crystal; case; method; remark; result
H-terminated Si(100)-(2×1) (one H per dimer atom); etch step (*Si)2(*SiH)Si• + Br2(g) → (*Si)2(*SiH)SiBr + Br(g) (the dangling bond taking Br from Br2), lateral cell size: 1.18 nm²; r²SCAN+rVV10; its k-points omit Γ, so the gap may be too wide; "pre-reaction highest occupied energy level of the slab with respect to vacuum -5.10 eV; energy of the lowest unoccupied state of the initial slab, referenced to vacuum -3.97 eV; top of the slab's occupied states relative to vacuum at the end of the step, with any evolved gas removed -5.46 eV; E_LUMO of the reacted slab (E_vac = 0, any gas product removed) -3.78 eV"
α-cristobalite SiO2(101) surface with 4.9 single silanol groups/nm²; "reaction O-BF2* + H2O → O-BF(OH)* + HF (co-reactant's ligand exchange; following O-H* + BF3 → O-BF2* + HF; the grafted B is bonded to one O of the surface), computational cell spanning 1.63 nm^2"; r²SCAN+rVV10; -; "vacuum-aligned highest occupied eigenvalue of the initial slab -8.43 eV; E_LUMO of the slab vs. vacuum (before the step) -1.67 eV; outward dipole change Δμ per cell (TS − initial surface) 0.16 e Å"